Calculated properties

With HSE06, we obtain for a strontium–hydrogen defect pair (Sr_{Hf}–H_{i}) in monoclinic hafnia (net spin 1 μB at charge -2 and 0 μB at charge -3) (remark: one charge is never the lowest (negative U); the pair isn't bound at some charges; such energies were too low in their lab check) a vertical luminescence energy for conduction-band electron capture, initial defect charge -2 of 0.63 eV and a vertical absorption energy for exciting an electron from the defect at charge -3 to the conduction band of 4.52 eV.